| crystal | case | theory | remark | Ir 4f7/2 core-level binding energy relative to EF (calibrated against one experimental peak) [eV] | EB(Ir 4f7/2) − EB(substrate Ir 4f7/2) [eV] | initial-state Ir 4f7/2 chemical shift referenced to the substrate signal [eV] | final-state (screening) contribution to the Ir 4f7/2 binding energy shift from the substrate line [eV] |
|---|---|---|---|---|---|---|---|
| Ir(111) (clean surface) | surface Ir atom (bonded to H and 9 Ir, and to Si of the adsorbate; 0.2 Å above the adsorbate-free surface's top heavy atom; one of 5 alike) beside reacted trisilylamine (split into H3NSi3 (on Ir) and 6 × H (on Ir)), coverage 0.98 per nm² | r2SCAN ΔSCF on r2SCAN+rVV10 geometries | its lab check passed, but had no case like this; other products may be lower | 60.81 | 0.00 | -0.30 | 0.30 |